Calculated properties

DFT-PBEsol run on monoclinic KEuPdO₃ (C2/m, monoclinic), strontium atom occupying a europium lattice site (SrEu), 1 of 6 replaced finished: lattice constant a = 13.06 Å, lattice constant b = 3.894 Å, lattice constant c = 7.341 Å, mean distance from the doped site to its 7 nearest neighbours = 2.566 Å, change in volume per atom = 0.652 %
BEEF-vdW run on hexagonal BaAuGe (P-6m2, hexagonal) finished: density of states within about 0.2 eV of the Fermi level = 0.817 states/eV per atom, mean Fermi velocity = 3.653 10⁵ m/s
hybrid DFT (HSE06) run on tetragonal ScZn₂Ga (P4/mmm, tetragonal), neutral gallium vacancy (VGa), 32-atom supercell finished: density of states within about 0.4 eV of the Fermi level = 0.436 states/eV per atom
DFT (r2SCAN) run on tetragonal Nb₂VAu₂ (I4/mmm, tetragonal) finished: lattice constant a = 3.306 Å, lattice constant c = 15.36 Å, density = 12.48 g/cm³, mean distance to the nearest neighbour = 2.778 Å, shortest distance between two atoms = 2.754 Å
DFT-PBEsol run on orthorhombic ordered In₀.₇₅Al₀.₂₅N (Amm2, orthorhombic), neutral oxygen interstitial defect (Oᵢ), relative to the pure elements, supercell of 32 atoms finished: formation energy = -0.39 eV
rVV10 run on beta-tellurium monoiodide, 2D slab, thickness 1 layer finished: hole mass (harmonic mean over directions) = 0.525 m_e
rSCAN run on orthorhombic Cs₂SnBrCl₃I₂ (Fmm2, orthorhombic) (remark: doubtful: it includes the strain energy of another functional's geometry) finished: formation energy = -1.51 eV/atom
DFT-PBEsol run on chalcopyrite CuBSe2 (I-42d), P substituting for Cu, 1 in 8 finished: substitution energy = 2.93 eV
DFT (r2SCAN) run on orthorhombic Ag₂HgGeSe₂Te₂ (Fmm2, orthorhombic), (110) surface plane, 12.3-Å-thick slab (remark: doubtful: the cells may differ in a second way, such as a distortion that only some of them made, so their differences needn't come from the stated change) finished: surface energy = 0.33 J/m2
SOGGA run on orthorhombic BaPd₅Ga₂ (Immm, orthorhombic) (remark: doubtful: it includes the strain energy of another functional's geometry) finished: formation energy = -0.59 eV/atom
DFT (r2SCAN) run on monoclinic In₂Ga₈P₅Sb₅ (Cm, monoclinic) finished: lattice constant a = 34.11 Å, lattice constant b = 4.162 Å, lattice constant c = 7.215 Å
MEAM (force field) run on tetragonal VPt (P4/mmm, tetragonal), (110) surface plane, 13.2-Å-thick slab finished: surface energy = 2.77 J/m2
DFT (r2SCAN) run on rhombohedral InSbSe₂ (R-3m, rhombohedral), (11-20) surface plane, 6.2-Å-thick slab finished: mean distance to the nearest neighbour = 2.857 Å, distance between the film's outermost nuclei = 4.508 Å, shortest distance between two atoms = 2.769 Å
r2SCAN+SOC run on monoclinic Ti₄Mo (P2₁/m, monoclinic), (100) surface plane, 8.9-Å-thick slab finished: work function = 3.81 eV
hybrid DFT (HSE06) run on hexagonal MgSc₂B₆ (P6/mmm, hexagonal), (10-10) surface plane, 9.3-Å-thick slab finished: density of states within about 0.2 eV of the Fermi level = 0.189 states/eV per atom
LC-ωPBE run on Rb2LiTiCl6 (P-3m1), neutral Ti interstitial, 30-atom cell finished: calculated gap between filled and empty levels = 5.264 eV, net spin moment of the cell = 5 μB, largest spin moment on one atom = 1.619 μB
DFT-PBEsol run on monoclinic ordered GeS₀.₃₇₅Te₀.₆₂₅ (Pm, monoclinic), neutral germanium-on-sulfur antisite (GeS) (site 1 of 3), relative to the pure elements, supercell of 32 atoms finished: formation energy = 1.38 eV
PET-OMat-S (machine-learned potential) run on tetragonal Ba₅InSi₂ (I4/mcm, tetragonal), neutral silicon vacancy (VSi), relative to the pure elements, supercell of 32 atoms finished: formation energy = 1.13 eV
hybrid DFT (HSE06) run on orthorhombic RbGa₂F₇ (Cmmm, orthorhombic) (remark: doubtful: it includes the strain energy of another functional's geometry) finished: formation energy = -2.73 eV/atom
DFT-PBEsol run on orthorhombic Zr₃CAs (Cmcm, orthorhombic) finished: bulk modulus = 162 GPa
DFT (r2SCAN) run on tetragonal Y₂Pt₄Ga₃Si (P-4m2, tetragonal), lead atom occupying a silicon lattice site (PbSi), 1 of 4 replaced finished: lattice constant a = 4.159 Å, lattice constant c = 10.59 Å, mean distance from the doped site to its 4 nearest neighbours = 2.713 Å, change in volume per atom = 1.885 %
HSE12s run on YPtAg, slab cut parallel to the (010) plane, ~14 Å thick, indexed on the ordered crystal's axes, outermost Y replaced by Lu finished: work function = 2.86 eV
DFT (r2SCAN) run on tetragonal magnesium indium selenide (P-42m, tetragonal), neutral oxygen interstitial defect (Oᵢ), relative to the pure elements, supercell of 28 atoms finished: formation energy = -0.56 eV
PBEsol+D3(BJ) run on orthorhombic ZrGe₃ (Cmcm, orthorhombic), (001) surface plane, 9.6-Å-thick slab finished: work function = 4.26 eV